DFT results

Ba2RhNi (No. 160)
functional: DFT-PBEsol
lowest optical phonon at the zone centre (negative if imaginary): 50.96 cm⁻¹

RhPt2Zn3 (No. 123)
functional: PET-OMat-S (machine-learned potential)
lowest optical phonon at the zone centre (negative if imaginary): 78.28 cm⁻¹

CoAuSn4 (No. 166)
functional: SevenNet-0 (machine-learned potential)
lowest optical phonon at the zone centre (negative if imaginary): 40.98 cm⁻¹

quaternary Heusler CrFeCoGe (F-43m)
functional: DFT-PBEsol
lowest optical phonon at the zone centre (negative if imaginary): 231.0 cm⁻¹

Cr2SbTe6 (No. 162)
functional: MACE-MPA-0 (machine-learned potential)
remark: not the ground state
lowest optical phonon at the zone centre (negative if imaginary): 41.24 cm⁻¹

Ta4VGe3 (No. 140)
functional: DFT-PBEsol
lowest optical phonon at the zone centre (negative if imaginary): 74.72 cm⁻¹

PdAgZn2 (Fm-3m)
functional: DFT-PBEsol
lowest optical phonon at the zone centre (negative if imaginary): 123.3 cm⁻¹

Ti3MoC3N (No. 160)
functional: DFT-PBEsol
lowest optical phonon at the zone centre (negative if imaginary): 140.6 cm⁻¹

Rb2Cd2OSe2 (C2/m)
functional: DFT-PBEsol
lowest optical phonon at the zone centre (negative if imaginary): 59.07 cm⁻¹

Na3LaCl6 (No. 148)
functional: DFT-PBEsol
lowest optical phonon at the zone centre (negative if imaginary): 67.94 cm⁻¹

Ti2Pd3Ag (P4/mmm)
functional: EAM (force field)
lowest optical phonon at the zone centre (negative if imaginary): 64.64 cm⁻¹

Cd4ZnSeTe4 (Cm)
functional: Stillinger-Weber (force field)
lowest optical phonon at the zone centre (negative if imaginary): 57.18 cm⁻¹

MgPb3S2Se2 (No. 166)
functional: DFT-PBEsol
lowest optical phonon at the zone centre (negative if imaginary): 40.68 cm⁻¹

In2AlN2As (Imm2)
functional: SevenNet-0 (machine-learned potential)
lowest optical phonon at the zone centre (negative if imaginary): 76.70 cm⁻¹

TaTi2SiC4 (P3m1)
functional: MACE-MPA-0 (machine-learned potential)
lowest optical phonon at the zone centre (negative if imaginary): 74.42 cm⁻¹

Co3Ni (I4/mmm)
functional: DFT (r2SCAN)
lowest optical phonon at the zone centre (negative if imaginary): 197.5 cm⁻¹

TaMo2 (No. 123)
functional: SevenNet-0 (machine-learned potential)
lowest optical phonon at the zone centre (negative if imaginary): 57.40 cm⁻¹

Sr3Co2O4Cl2 (I4/mmm)
functional: DFT-PBEsol
lowest optical phonon at the zone centre (negative if imaginary): 74.99 cm⁻¹

InGa2Te3 (No. 12)
functional: PET-OMAD-S+D3(BJ) (machine-learned potential)
lowest optical phonon at the zone centre (negative if imaginary): 31.76 cm⁻¹

Ta5W4Pt (P4/mmm)
functional: DFT-PBEsol
lowest optical phonon at the zone centre (negative if imaginary): 42.14 cm⁻¹

TiTa2Nb6 (C2/m)
functional: DFT-PBEsol
lowest optical phonon at the zone centre (negative if imaginary): 86.74 cm⁻¹

Ti2TaRu3 (No. 65)
functional: DFT-PBEsol
lowest optical phonon at the zone centre (negative if imaginary): 121.1 cm⁻¹

Ru2Co2CuAl5 (P4/mmm)
functional: SevenNet-l3i5 (machine-learned potential)
lowest optical phonon at the zone centre (negative if imaginary): 62.19 cm⁻¹

Mn2ZrGe2 (I4/mmm)
functional: DFT-PBEsol
lowest optical phonon at the zone centre (negative if imaginary): 140.1 cm⁻¹